Computed values

[r²SCAN] model 2 of the a-SiO2/a-InGaZnO4 interface with a nearby O vacancy and added H, 1.7 angstroms inside the SiO2 (amorphous) from interface 1 (remark: one site in one model; includes a wider rearrangement of the stack; the passivant doesn't stay bonded at the defect; not checked against measurements): energy required to remove the H atom to a free neutral atom at fixed defect charge +2 = 3.17 eV
[r²SCAN] a Si dangling bond (backed by three O) with added H near the interface of SiO2 on Si(001) (model 4), 3.3 Å into the amorphous SiO2 from interface 1 (remark: one site in one model; a lower structure may be missing; the same calculation in HSE06 missed its lab check): energy required to remove the H atom to a free neutral atom at fixed defect charge 0 = 4.24 eV, E_bind (isolated H atom reference, E_F = E_CBM(Si), > 0 if bound) = 4.24 eV